Simulation summary

crystal	case	functional	remark	result
amorphous SiO2 with 4.1 OH/nm²	reaction [C6H5O]* + HfCl4 → Cl* + [C6H5O]HfCl3 at a full inhibitor layer of phenol (bound by phenol + OH* → C6H5O* + H2O; 4.1 per nm²), less one molecule per cell,, A = 1.45 nm² per cell	rev-vdW-DF2//r2SCAN+rVV10	not checked against measurements; an unconfirmed saddle; one patch of a glass that a learned potential made; the slab has a lower form	apparent activation energy relative to the separated reactants 0.85 eV; ΔE‡ (from the adsorbed state) 1.38 eV
amorphous HfO2 with 6.7 OH/nm²	reaction O-H* + MoCl5 → O-MoCl4* + HCl at a full inhibitor layer of acetylacetone (enol) (bound by Hacac + OH* → C5H7O2* + H2O; 3.3 per nm²), A = 1.19 nm² per cell	rev-vdW-DF2//r2SCAN+rVV10	not checked against measurements; from a constrained structure, not a true saddle; one patch of a glass that a learned potential made	apparent activation energy relative to the separated reactants 0.25 eV; shift of the transition-state energy by the inhibitor, inhibited less uninhibited surface, each at its best site 1.88 eV